Computed values

| Formula | Space group | Theory | Remark | E_form [eV atom⁻¹] |
|---|---|---|---|---|
| Zn2GeSiP4 | I-4 | LDA | - | -0.28 |
| In2PtAg | P4/mmm | PBEsol | - | -0.18 |
| Lu2Ni2Al | Immm | HSE06 | - | -0.59 |
| B2Al3P3Sb2 | R3m | PBEsol | - | 0.00 |
| SrAu2Al intermetallic | R-3m | MS-PBEl | doubtful: it includes the strain energy of another functional's geometry | -0.71 |
| TiIrPt intermetallic | P63/mmc | PBEsol | - | -0.77 |
| V5Co intermetallic | P4/mmm | PET-OMat-S (machine-learned potential) | - | -0.07 |
| dysprosium manganese silicide DyMn2Si2 | I4/mmm | PBEsol | - | -0.65 |
| strontium lanthanum gold phosphide SrLaAu2P2 | P-3m1 | SOGGA | - | -0.98 |
| iridium gallium boride Ir3Ga2B | Pmm2 | PET-OMat-S (machine-learned potential) | - | -0.32 |
| Bi2S2Se | Immm | MACE-MPA-0 (machine-learned potential) | - | -0.33 |
| Sc2ZrNbGe2 | P-4m2 | PBEsol | - | -0.71 |